Computed values

DFT (r2SCAN) run on BaSc4RuIr3 [P4/nmm, tetragonal] finished: heat of formation = -0.8 eV per atom
DFT (r2SCAN) run on Cs8RaTi2O9 [P1, triclinic] finished: heat of formation = -2.2 eV per atom
DFT (r2SCAN) run on Sm2Ni2Si2I [P-4m2, tetragonal] finished: heat of formation = -1.0 eV per atom
DFT (r2SCAN) run on LiLa2YTa2O8F4 [P-1, triclinic] finished: heat of formation = -3.7 eV per atom
DFT (r2SCAN) run on CaPd2O5 [Pbam, orthorhombic] finished: heat of formation = -1.2 eV per atom
r2SCAN+rVV10 run on graţianite (Bi2MnS4) finished: heat of formation = -0.6 eV per atom
DFT (r2SCAN) run on La2Mn3O9 [C2/m, monoclinic] finished: heat of formation = -2.6 eV per atom
DFT (r2SCAN) run on Ni5Pt4 [C2/m, monoclinic] finished: heat of formation = -0.1 eV per atom
r2SCAN+rVV10 run on CuCrO4 [P21/m] finished: heat of formation = -1.5 eV per atom
DFT (r2SCAN) run on CsCu2VSe4 [Ama2, orthorhombic] finished: heat of formation = -0.9 eV per atom
DFT (r2SCAN) run on MnCoNiSi [F-43m, cubic] finished: heat of formation = -0.5 eV per atom
DFT (r2SCAN) run on La2GaN3 [C2/c, monoclinic] finished: heat of formation = -1.3 eV per atom